First-principles data

| compound | symmetry | system | functional | remark | result |
|---|---|---|---|---|---|
| CaCdGeP2 | P6_3mc | +2% uniaxial strain along [11-20] | PBEsol | without LO-TO splitting | ω_max(Γ) 302 cm⁻¹ |
| ZrMoSe5 | I4mm | - | SCAN | - | DOS near E_F (about ±0.2 eV) 0.595 states/eV per atom |